C1 Si1 [F-43m], S_C at the Si core of the 90° Shockley partial dislocation, Burgers vector 1/6⟨112⟩, line along ⟨110⟩, glide plane (111), core structure: glide set, with the double-period reconstruction, one defect per 12.3 Å of line | HSE06 on r2SCAN geometries (remark: the same calculation in r2SCAN missed its lab check in Si) | defect–dislocation binding energy for q = +2, positive for attraction: 1.21 eV
In1 P1 [F-43m], P-site C in the core of the 30° P-core Shockley partial, Burgers vector 1/6⟨112⟩, line along ⟨110⟩, glide plane (111), core structure: glide set, with its core atoms paired along the line, one defect per 16.7 Å of line | dielectric-dependent r2SCAN hybrid on r2SCAN geometries (remark: the same calculation in r2SCAN missed its lab check in Si; includes the potential of a charged line, which depends on the cell) | defect–dislocation binding energy for q = -1, positive for attraction: 0.40 eV
Ta [Im-3m], substitutional Ni on the Ta site at the 1/2⟨111⟩ edge dislocation, Burgers vector 1/2⟨111⟩, line along ⟨112⟩, glide plane (110), one defect per 8.0 Å of line | r2SCAN on PBEsol geometries (remark: this method missed its lab check) | E_b to the dislocation, positive if attractive: 0.92 eV
Ga1 P1 [F-43m], Ga vacancy sitting at the P core of a Lomer edge dislocation, Burgers vector 1/2⟨110⟩, line along ⟨110⟩, glide plane (001), core structure: 5/7 ring, one defect per 15.4 Å of line | dielectric-dependent r2SCAN hybrid on r2SCAN geometries (remark: the same calculation in r2SCAN missed its lab check in Si; may be much too strong, as the cell's other dislocations add to the shear; includes the potential of a charged line, which depends on the cell; the crystal between the cell's cores is strongly sheared) | segregation energy from the bulk (charge state -2) to the dislocation core (charge state -1), Fermi level at mid-gap, sign chosen so that positive means attraction: 2.29 eV
Ag [Fm-3m], substitutional Rh on the Ag site at the 1/2⟨110⟩ edge dislocation, Burgers vector 1/2⟨110⟩, line along ⟨112⟩, glide plane (111), one defect per 9.9 Å of line | PBEsol (remark: the same calculation in r2SCAN missed its lab check) | E_b to the dislocation, positive if attractive: 0.06 eV
GaAs [F-43m], B on Ga's site at the Ga core of the perfect 60° dislocation, Burgers vector 1/2⟨110⟩, line along ⟨110⟩, glide plane (111), core structure: glide set, with a 5/7 ring and a single period, one defect per 16.0 Å of line | dielectric-dependent r2SCAN hybrid on r2SCAN geometries (remark: the same calculation in r2SCAN missed its lab check in Si) | defect–dislocation binding energy for q = 0, positive for attraction: 0.78 eV
Si [Fd-3m], C interstitial at the vacancy-type Frank partial, Burgers vector 1/3⟨111⟩, line along ⟨110⟩, fault plane (111), core structure: 5/7 ring, with every atom fourfold, one defect per 15.4 Å of line | HSE06 on r2SCAN geometries (remark: the same calculation in r2SCAN missed its lab check) | defect–dislocation binding energy for q = 0, positive for attraction: 2.72 eV
Al1 N1 [P63mc], Mg substituting for Al at an undissociated basal screw dislocation, Burgers vector 1/3⟨11-20⟩, line along ⟨11-20⟩, core structure: shuffle set, in the middle of a six-membered ring, one defect per 12.4 Å of line | HSE06 on r2SCAN geometries (remark: the same calculation in r2SCAN missed its lab check in Si) | defect–dislocation interaction energy, attraction counted as positive, Fermi energy 0.27 eV above the valence band edge: 1.80 eV | defect–dislocation interaction energy, attraction counted as positive, Fermi energy 5.28 eV above the valence band edge: 0.91 eV